With PBE0-D3(BJ), we obtain for gaseous TiF4(SMe2) a shortest Ti-F distance, centre to ligand of 1.756 angstrom, a longest Ti-F bond length, centre to ligand of 1.766 angstrom, a coordination bond length Ti-S, central atom to ligand of 2.720 angstrom, an intrinsic atomic orbital charge on the central Ti of 1.72 e and a Bader partial charge on the Ti centre of 2.46 e.